Calculated properties

compound & symmetry & case & theory & calculated largest eigenvalue gap in the neighborhood of the Fermi level [eV] & calculated E$_{LUMO}$ − E$_{HOMO}$ [eV] \\
\hline
orthorhombic SrPb$_3$Ti$_4$O$_{12}$ & Amm2, orthorhombic & Sn$_{\mathrm{Pb}}$ (site 1 of 3), 1 out of 6 & HSE06 hybrid DFT & 2.804 & 2.804 \\